Simulation summary

r2SCAN gives a Ni substitutional on Pt (11-fold site) in β-Pt2Si (16.7% Ni doping) a lattice constant a of 6.396 Å, a lattice constant c of 3.565 Å, a mean distance from the doped site to its 11 nearest neighbours of 2.719 Å and a change in volume per atom of -2.921 %.
AM05 gives an atomically thin sheet of Cl2 P1 Rh1 a calculated widest gap near the Fermi level of 1.928 eV and a calculated gap between filled and empty levels of 1.928 eV.
PET-OMAD-S (machine-learned potential) gives a neutral vacancy on the W sublattice in hexagonal Mo2 Te8 Ti1 W1 (P-6m2) (supercell size: 48 atoms, reference: pure elements) (remark: doubtful: it includes the strain energy of another functional's geometry) a formation energy of 2.16 eV.
LDA (VWN) predicts that the (010) surface of ZrTiPt2Si2 (Pmc21) (14.9 Å film) (remark: doubtful: it includes the strain energy of another functional's geometry) has a surface energy of 2.64 J/m2.
PBEsol gives the (100) facet of orthorhombic Co1 Ir1 (Pnma) (slab thickness = 9.1 Å) a work function of 5.23 eV.
r2SCAN+rVV10 gives a Bi substitutional on S in rhombohedral C1 S2 V2 (R-3m) (1/14 substitution) a substitution energy of 1.14 eV.
HSE12s predicts that a sheet of Zr2Sn3Se10 (C2/m) (1 layer) has a calculated band gap of 1.30 eV.
HSE06 gives a Zn substitutional on In in cubic In1 N1 Ni3 (Pm-3m) (1/8 substitution) a substitution energy of 0.12 eV.